1. an O vacancy near the interface of Al2O3 on As-terminated In0.5Ga0.5As(001), 5.2 Å into the amorphous Al2O3 from interface 1, the upper As-terminated (001) face of In0.5Ga0.5As against Al2O3, at a site bonded to 3 Al: HSE06 (remark: one site in one model; one charge is only metastable; the glass itself may hold the carrier; this method missed its lab check) Fermi level position above the In$_{0.5}$Ga$_{0.5}$As VBM where the stable charge state changes between +1 and 0 0.82 eV, E$_{CBM}$(In$_{0.5}$Ga$_{0.5}$As) − ε(+1/0) -0.30 eV, E$_{c}$ − E(+1/0), amorphous Al$_{2}$O$_{3}$ 0.76 eV